a search for hops corrected in HSE06 (with a learned potential, which alone relaxed some or all structures) run on Hf2TiO6 [Pbcn], ion: O, by: vacancy, directions: 1 (remark: here with no correction for the supercell's size) finished: HSE06 migration energy for vacancy-mediated O diffusion along the most favorable pathway = 0.81 eV
DFT-r2SCAN run on TiW3 [Immm] finished: density = 15.71 g cm⁻³, signed distance to the hull of all other phases (positive above) = 23 meV per atom, cohesive energy = 7.20 eV atom⁻¹, electronic density of states at the Fermi level N(EF) = 0.74 per eV per atom
DFT-r2SCAN run on ScAsO3 [R3c] finished: ΔHf = -2.3 eV atom⁻¹
DFT-r2SCAN run on Mg2Pd5Cd [Pbam] finished: elongation of the equilibrium morphology = 1.01, degree of flatness of the equilibrium particle shape = 1.01, fractional area of the dominant set of symmetry-equivalent faces on the Wulff polyhedron = 30 %, ⟨γ⟩_Wulff = 1.354 J/m², nanoparticle formation energy (size 5 nm) = -0.383 eV atom⁻¹, degree of sphericity of the equilibrium crystal habit = 0.94